Calculated properties

At the r²SCAN level, zirconium carbide [Fm-3m] (under uniaxial tension along [100], all other stress components relaxed) (remark: past the first instability in r2SCAN) shows a minimum Zr–C distance at maximum stress among atoms that are neighbors in the unstrained crystal of 2.3 Å and a longest Zr-C distance at maximum stress among pairs that are neighbours in the undeformed lattice of 2.83 Å.